Computed values

the reaction MoBr4* → MoBr3* + Br* on Si-terminated tetragonal MoSi2(112) precovered with 16.9 Si per nm², 1.24 nm² cell
functional: RPBE//rev-vdW-DF2
remark: the layer has a lower arrangement that the search missed; the saddle has no imaginary mode on a rigid slab; the surface itself rearranges; counts from the reactant's rearranged layer
energy of the transition state relative to the gas-phase reactant: -1.10 eV

P adatom on Mo(100), P at its most stable site, 1.3 atoms/nm²
functional: RPBE on rescaled rev-vdW-DF2 geometries
remark: the same calculation in rev-vdW-DF2 missed its lab check on pure metals
adsorption energy (P taken from gaseous PH3 minus 3/2 H2, negative if exothermic): -2.93 eV

RuF5 on Si-precovered (14.4 Si/nm²) Ru/Si-terminated CsCl-type RuSi(110), surface cell area 0.97 nm²
functional: rev-vdW-DF2
remark: an adsorbed state may be short-lived; it may split as it lands
shortest bond from adsorbate Ru to surface Si: 2.40 Å
shortest bond from adsorbate F to surface Si: 1.75 Å
longest Ru-F bond length within the adsorbate: 2.17 Å

Cl2 adsorbed on bare monoclinic HfO2(001), coverage 0.95 per nm², intact
functional: r²SCAN+rVV10
remark: not checked against measurements; partly dissociated, with a bond stretched by over 18%; the surface is metastable, as it has a lower form; at best metastable, as a reacted form is lower in r2SCAN+rVV10; a bond of the surface opens
adsorption energy (negative if bound): -1.01 eV

a 4-atom Zn cluster on Ta(110), unreacted with the surface
functional: RPBE
remark: the same calculation in r2SCAN+rVV10 missed its lab check
energy of the heaped or upright form less the flat-lying form: 0.76 eV

H$_3$PO$_4$-induced splitting of Si(CH$_3$)(NH$_2$)$_2$-NHSiH$_3$ (SiCN model cluster) at its Si–N bond with H$_3$O⁺ as co-reactant under aqueous conditions, 3 more waters included explicitly, 1 mol dm⁻³ etchant with its components already associated, proceeds associatively
functional: PBE0-D3(BJ)/SMD//B3LYP-D4
remark: this method missed its lab check; the change with temperature is unreliable; probably overstates the barrier, as another protonated group would leave first; ωB97M-V's Si-N barriers are far below those from measured etch rates
log10 of the Eyring rate per bond in s⁻¹ (80 °C, 1 mol/L of preassociated etchant): 6.5
log10 of the Eyring rate per bond in s⁻¹ (160 °C, 1 mol/L of preassociated etchant): 7.7

wurtzite AlN in P63mc, Si on Al's site next to a vacancy of N, charge -1, spin 1/2, about Cs symmetry, nucleus: Al with 3 N at 2.00 to 2.01 Å, with the most spin
functional: DD-PBE0 on HSE06 geometries
remark: the isotropic part lacks core polarization
isotropic ²⁷Al hyperfine coupling a: 48.1 MHz
axial ²⁷Al hyperfine coupling b (A∥ = a + 2b): 12.0 MHz

α-cristobalite SiO$_2$(101) with a single-silanol surface concentration of 4.9 × 10¹⁴ cm⁻², reaction O-SiH2(NMe2)* + H2O → O-SiH2(OH)* + HNMe2 (co-reactant's ligand exchange; following O-H* + SiH2(NMe2)2 → O-SiH2(NMe2)* + HNMe2; the grafted Si is bonded to one O of the surface), calculated in a cell of 1.63 square nanometers
functional: r²SCAN+rVV10
remark: charges from the smooth valence density
Bader charge of the reacting Si atom at the transition state: 2.90 e
Bader charge of the reacting N atom at the transition state: -1.41 e

La on Ru's site in amorphous Ru37Ta37N26, mean over sites
functional: PBEsol on r²SCAN geometries
remark: not checked against measurements; a learned potential made the glass; only 2 sites gave a value
substitution energy (against bulk La and bulk Ru): 1.60 eV

Zr_1 on Cu(100)
functional: r²SCAN+rVV10
distance to the nearest Cu atom (at its lowest site): 2.54 Å
height above the clean surface's outermost atom (at its lowest site): 1.77 Å
Bader charge (at its lowest site): 1.09 e
magnitude of its Hirshfeld spin moment (at its lowest site): 0.92 μB

C in Fd$\bar{3}$m, cubic, S dopant on the C lattice site at the Shockley partial with 90° between its line and Burgers vector, Burgers vector 1/6⟨112⟩, line along ⟨110⟩, glide plane (111), core structure: glide set, with the double-period reconstruction, one defect per 10.1 Å of line
functional: HSE06 on r²SCAN geometries
remark: not checked against measurements
most stable charge state (at the core, Fermi level at mid-gap): 0.00 e
most stable charge state (in the bulk, Fermi level at mid-gap): 1 e
transition level above the bulk valence band (+2/+1, at the core): 0.91 eV
transition level above the bulk valence band (+1/0, at the core): 1.66 eV
transition level above the bulk valence band (0/-2, at the core): 4.18 eV
transition level above the bulk valence band (+2/+1, in the bulk): 2.45 eV

the aqueous cleavage of the Si-Si bond of SiH2(NH2)-SiH3 (a cluster model of silicon-rich nitride) by F⁻, 3 further explicit waters, etchant at 1 mol/L, associative path
functional: PBE0-D3(BJ)/SMD//B3LYP-D4
remark: this method missed its lab check
Gibbs energy barrier at 25 °C (largest rise from the reactants or any minimum reached first): 70.6 kJ/mol
log10 of the Eyring rate per bond in s⁻¹ (25 °C, 1 mol/L of etchant): 0.4

wurtzite AlN with Mg on 25% of the cation sites and Hf on 25% of the cation sites, with the dopants filling adjacent basal planes in turn, stress-free, Al24Mg12Hf12N48 cell
functional: r²SCAN+rVV10
remark: this method missed its lab check
electromechanical coupling kt²: 9.2 %

decomposition of adsorbed Al(C$_2$H$_5$)F to adsorbed AlF and adsorbed C$_2$H$_5$ on Al/Ru-terminated RuAl(110)
functional: r²SCAN+rVV10//rev-vdW-DF2
remark: the same calculation in rev-vdW-DF2 missed its lab check; the slab's lower magnetic state isn't used
activation barrier from the adsorbed reactant: 0.10 eV

the gas-phase addition WO2Cl2 + HF → WO(OH)Cl2F
functional: ωB97X-D3(BJ)
Hirshfeld charge on the W in the product: 0.81 e

wurtzite GaN with Zn on 37.5% of the cation sites and W on 12.5% of the cation sites, stress-free, one quasi-random Ga24Zn18W6N48 cell
functional: r²SCAN+rVV10
remark: not checked against measurements
lattice constant a: 3.245 Å
lattice constant c: 5.228 Å